r2SCAN+rVV10 shifted to the HSE06 gap gives ScSbS3 (P2_1/m) an index of refraction at 589 nm for light polarized 16° from the c-axis of 3.03, an index of refraction for b-polarized light (589 nm) of 3.39 and a principal refractive index at 589 nm (16° from a) of 3.56. r2SCAN+U+rVV10 shifted to the HSE06 gap predicts that RbMgCrCl6 (P312) has an index of refraction at 589 nm for light polarized perpendicular to the c-axis of 1.74 and a n (E ∥ c, λ = 589 nm) of 1.72. r2SCAN+rVV10 shifted to the HSE06 gap gives CoGeTe3 (R-3) an index of refraction at 589 nm for light polarized perpendicular to the c-axis of 5.07 and a n (E ∥ c, λ = 589 nm) of 3.73. r2SCAN+rVV10 shifted to the HSE06 gap predicts that Y6NiBr10 (P-1) has an index of refraction at 589 nm for light polarized 45° from the c-axis of 1.57, a principal refractive index at 589 nm (42° from a) of 1.79 and a 589 nm refractive index along an indicatrix axis inclined at 30° to b of 1.75. r2SCAN shifted to the HSE06 gap predicts that Li6TlNbO6 (R-3m) has an index of refraction at 589 nm for light polarized perpendicular to the c-axis of 2.19 and a n (E ∥ c, λ = 589 nm) of 2.12. r2SCAN+rVV10 shifted to the HSE06 gap gives C12H24Br8Fe3N24 (P-3) an index of refraction at 589 nm for light polarized perpendicular to the c-axis of 1.81 and a n (E ∥ c, λ = 589 nm) of 1.75. r2SCAN+rVV10 shifted to the HSE06 gap predicts that CsBeBr3 (C2/m) has a principal refractive index at 589 nm (40° from a) of 1.76, an index of refraction at 589 nm for light polarized 41° from the c-axis of 1.78 and an index of refraction for b-polarized light (589 nm) of 1.79. r2SCAN+U shifted to the HSE06 gap predicts that Ti4Ge(PO4)6 (R3) has an index of refraction at 589 nm for light polarized perpendicular to the c-axis of 1.89 and a n (E ∥ c, λ = 589 nm) of 1.90. r2SCAN+rVV10 shifted to the HSE06 gap gives C28H40Cl4N2Nb (P1) a 589 nm refractive index along an indicatrix axis inclined at 57° to b of 1.84, an index of refraction at 589 nm for light polarized 34° from the c-axis of 1.88 and a 589 nm refractive index along an indicatrix axis inclined at 34° to b of 1.98. r2SCAN+U shifted to the HSE06 gap predicts that Y4NiMn3O12 (P-1) has a 589 nm refractive index along an indicatrix axis inclined at 37° to b of 2.55, a principal refractive index at 589 nm (39° from a) of 2.68 and an index of refraction at 589 nm for light polarized 12° from the c-axis of 3.06. r2SCAN+rVV10 shifted to the HSE06 gap gives C13SbN2H11Br2 (Cm) a principal refractive index at 589 nm (47° from a) of 1.69, an index of refraction at 589 nm for light polarized 38° from the c-axis of 2.14 and an index of refraction for b-polarized light (589 nm) of 2.37. r2SCAN+rVV10 shifted to the HSE06 gap predicts that Ba2Ca2Sb2Se (I4/mmm) has an index of refraction at 589 nm for light polarized perpendicular to the c-axis of 3.79 and a n (E ∥ c, λ = 589 nm) of 3.67. r2SCAN+rVV10 shifted to the HSE06 gap predicts that hafnium molybdate (P-3m1) has an index of refraction at 589 nm for light polarized perpendicular to the c-axis of 2.06 and a n (E ∥ c, λ = 589 nm) of 2.11. r2SCAN+rVV10 shifted to the HSE06 gap gives defect chalcopyrite HgIn2Te4 an index of refraction at 589 nm for light polarized perpendicular to the c-axis of 3.73 and a n (E ∥ c, λ = 589 nm) of 3.80. r2SCAN shifted to the HSE06 gap predicts that sodium indate (R-3m) has an index of refraction at 589 nm for light polarized perpendicular to the c-axis of 1.92 and a n (E ∥ c, λ = 589 nm) of 1.84. r2SCAN shifted to the HSE06 gap predicts that CaHf2TeO8 (Cmmm) has a refractive index n along [100] at λ = 589 nm of 1.95, an index of refraction for b-polarized light (589 nm) of 1.93 and a n (E ∥ c, λ = 589 nm) of 2.02. r2SCAN shifted to the HSE06 gap gives Cs2SrAs2O7 (C2/c) a n(589 nm) nearly ⊥ ab of 1.67, a principal refractive index at 589 nm (7° from a) of 1.70 and an index of refraction for b-polarized light (589 nm) of 1.71. r2SCAN shifted to the HSE06 gap gives Na3Cm2(BO3)3 (Amm2) a refractive index n along [100] at λ = 589 nm of 1.78, an index of refraction for b-polarized light (589 nm) of 1.78 and a n (E ∥ c, λ = 589 nm) of 1.77. r2SCAN+rVV10 shifted to the HSE06 gap gives AgIn2Te3At (Cm) an index of refraction for b-polarized light (589 nm) of 3.09, a principal refractive index at 589 nm (31° from a) of 3.31 and an index of refraction at 589 nm for light polarized 21° from the c-axis of 3.46. r2SCAN shifted to the HSE06 gap gives TmScGe2O7 (C2) an index of refraction at 589 nm for light polarized 5° from the c-axis of 1.80, an index of refraction for b-polarized light (589 nm) of 1.83 and a refractive index at 589 nm nearly parallel to a* of 1.84. r2SCAN shifted to the HSE06 gap predicts that BiScO3 (R3c) has an index of refraction at 589 nm for light polarized perpendicular to the c-axis of 2.38 and a n (E ∥ c, λ = 589 nm) of 2.33. r2SCAN+U shifted to the HSE06 gap gives CsCoRe2O8 (C2/m) a n(589 nm, E ⊥ ab) of 2.03, an index of refraction for b-polarized light (589 nm) of 2.31 and a refractive index n along [100] at λ = 589 nm of 2.59. r2SCAN shifted to the HSE06 gap gives potassium tetraperoxotantalate (I-42m) an index of refraction at 589 nm for light polarized perpendicular to the c-axis of 1.65 and a n (E ∥ c, λ = 589 nm) of 1.76. r2SCAN+rVV10 shifted to the HSE06 gap predicts that RaSrMgP2 (Cmc2_1) has a refractive index n along [100] at λ = 589 nm of 3.08, an index of refraction for b-polarized light (589 nm) of 3.18 and a n (E ∥ c, λ = 589 nm) of 3.15.